DFT results

We ran r²SCAN+rVV10 on the etch step PF3(g) → F (on 1 Ga) + PF2 (on 1 Ga and 1 N), with the surface's Ga-N formed, and Ga-N parted (PF3 breaking its P-F bond) on bare GaN(10-10) (0.99 nm² cell) (remark: the adsorbed state is a chemically bound adduct; the path starts from an adduct) and found that its ZPE correction to the reactant adsorption energy is 0.05 eV. We ran r²SCAN+rVV10 on the etch step *In + *AsH2 + HBr(g) → *In-Br + AsH3(g) (HBr turning AsH2 into AsH3; once the site has reacted with 2 HBr) on (110) face of InAs with no preadsorbed species (in-plane cell area of 1.57 nm²) and found that its ZPE correction to the reactant adsorption energy is 0.02 eV and its ΔZPE of reaction (isolated reactants to isolated products) is 0.02 eV. We ran r²SCAN+rVV10 on the ligand transfer F* + AlCl2(CH3) → Cl* + AlFCl(CH3), which hands Cl to a top Hf atom (originally bonded to 5 F and 3 O) on fluorinated monoclinic HfO2(-111) surface at a F coverage of 18.3 nm⁻² (cell area 1.31 nm²) (remark: the starting site has a lower form; the surface is metastable, as it has a lower form) and found that its zero-point correction to the adsorption energy before reaction is 0.05 eV. We ran r²SCAN+rVV10 on the reaction NH3(g) + Cl* → NH2* + HCl(g) (exchange with a surface group; the molecule's H atom bonds to the surface group's Cl atom, and the rest of the molecule stays on the surface) at a surface In atom on otherwise clean (10-10)-oriented InN surface (H on an adjacent N, 1.61 nm² surface cell) and found that its zero-point energy correction to the adsorption energy before reaction is 0.12 eV and its ΔZPE of reaction (separated reactants → separated products) is -0.07 eV. We ran r²SCAN+rVV10 on the etch step CHF3(g) → CHF2 (on 2 Ru) + F (on 1 Ru) (CHF3 breaking its C-F bond) on bare Ru(0001) (1.01 nm² cell) and found that its zero-point correction to the adsorption energy before reaction is 0.01 eV and its ZPE correction to the reaction energy (separated reactants → product) is -0.07 eV. When the reaction SiH3CH3(g) → SiH3* + CH3* (dissociative adsorption; SiH3 goes to the Sn atom and CH3 to the Ge atom) at the two atoms of one dimer (bare Ge and bare Sn) on otherwise H-covered Ge(001)-2×1 (2.56 nm² cell) is calculated with r²SCAN+rVV10, the zero-point energy correction to the adsorption energy before reaction is 0.02 eV. We ran r²SCAN+rVV10 on the reaction Si-H* + Zr(NEtMe)4 → Si-NEtMe* + ZrH(NEtMe)3 (ligand's swap with surface hydrogen) on Si(100)-(2×1), with one H on each dimer atom (1.18 nm² cell) and found that its zero-point energy correction to the adsorption energy before reaction is 0.00 eV and its ΔZPE (separated reactants → separated products) is -0.02 eV.